First-principles data

| crystal | space group | system | functional | result | observed |
|---|---|---|---|---|---|
| hafnium tungsten vanadium carbide HfWVC₃ | P3m1 | - | PET-OMAD-S (machine-learned potential) | Hill shear modulus 177.5 GPa; Hill-averaged Young's modulus 442.1 GPa; c11 516.0 GPa; c12 163.4 GPa; c13 192.1 GPa; c33 478.3 GPa | - |
| delafossite AgInO₂ | R3̄m | P = 4 GPa | DFT (PBEsol) | Hill shear modulus 28.47 GPa; Hill-averaged Young's modulus 80.10 GPa; c11 191.0 GPa; c12 87.72 GPa; c13 108.0 GPa | - |
| TlBiTe2 | R-3m | - | DFT (PBEsol) | Hill shear modulus 20.95 GPa; Hill-averaged Young's modulus 52.40 GPa; c11 68.61 GPa; c12 17.00 GPa; c13 26.03 GPa | - |
| B1 CaS | - | - | r2SCAN meta-GGA | Hill shear modulus 42.91 GPa; Hill-averaged Young's modulus 104.4 GPa; c11 136.8 GPa; c12 23.55 GPa; c44 35.60 GPa | - |
| Li2CuSn | F-43m | - | PET-OMat-S (machine-learned potential) | Hill shear modulus 32.38 GPa; Hill-averaged Young's modulus 81.02 GPa; c11 74.19 GPa; c12 44.31 GPa; c44 53.99 GPa; Poisson's ratio νH in the Hill approximation 0.251 | - |
| intermetallic RuAl₂ | I4/mmm | - | PET-OMAD-S (machine-learned potential) | Hill shear modulus 108.9 GPa; Hill-averaged Young's modulus 268.3 GPa; largest normal-mode wavenumber at the simulation cell's Brillouin-zone center 430.2 cm⁻¹; Poisson's ratio νH in the Hill approximation 0.232; polycrystalline longitudinal sound velocity 7.046 km s⁻¹; isotropic aggregate VS 4.164 km s⁻¹ | - |
| rock-salt BaO | Fm3̄m | - | DFT (PBEsol) | Hill shear modulus 37.65 GPa; Hill-averaged Young's modulus 97.32 GPa; c11 136.1 GPa; c12 49.12 GPa; c44 34.19 GPa | shear modulus = 36.7 GPa, C11 = 125.7 GPa (single crystal, 293 K, ultrasonic), C12 = 48.1 GPa (single crystal, 293 K, ultrasonic), C44 = 34.4 GPa (rocksalt) |
| body-centered cubic W | - | - | DFT (PBE) | Hill shear modulus 144.6 GPa; Hill-averaged Young's modulus 375.9 GPa; c11 527.6 GPa; c12 206.2 GPa; c44 134.7 GPa; largest normal-mode wavenumber at the simulation cell's Brillouin-zone center 174.7 cm⁻¹ | shear modulus = 160.6 GPa (293 K), Young's modulus = 411 GPa (bcc), C11 = 502 GPa (single crystal, 298 K), C12 = 204.37 GPa (cubic, single crystal, 297 K), C44 = 151.4 GPa (cubic, single crystal, 293 K) |